* CoNiGeSi (space group Pm, monoclinic), ε_biax = +1% in the (001) plane: DFT-r2SCAN atomic volume 12.5 Å3/atom
* Cu4Ag3Sn3 (space group P3m1): DFT-PBEsol atomic volume 18.3 Å3/atom
* GaAl3P2As2 (space group Cmm2, orthorhombic): BEEF-vdW atomic volume 22.3 Å3/atom
* Mo2NiCo (space group P4/mmm, tetragonal): r2SCAN+rVV10 (remark: doubtful) atomic volume 12.7 Å3/atom